First-principles data

| compound | case | theory | remark | ligand uptake energy (negative = exothermic) [eV] |
|---|---|---|---|---|
| amorphous HfO2 with 6.7 F/nm² | reaction Hf(py)* + pyridine(g) → Hf(py)2* (py = pyridine) at a top Hf atom (originally bonded to 5 F and 1 O), 1.19 nm² supercell | r²SCAN+rVV10 | not checked against measurements; a state may be metastable; one patch of a glass that a learned potential made; the surface is metastable, as it has a lower form | -1.15 |
| F-terminated m-HfO2(-111) (18.3 F nm⁻²) | reaction Hf(C2H5)2* + F* + C2H6(g) → Hf(C2H5)3* + HF(g) at a top Hf atom (originally bonded to already come out onto the surface, 6.3 Å from its site, and has 6 F), reconstructed surface, 1.31 nm² cell | RPBE//r²SCAN+rVV10 | not checked against measurements; the surface has many rebuilt forms, and lower ones may exist; the surface is metastable, as it has a lower form | 2.79 |